SrIrZn2 in R3m, rhombohedral | r2SCAN+SOC | formation energy -0.33 eV per atom
RbAuF6 in R-3 | SevenNet-0+D3(BJ) (machine-learned potential) | formation energy -1.49 eV per atom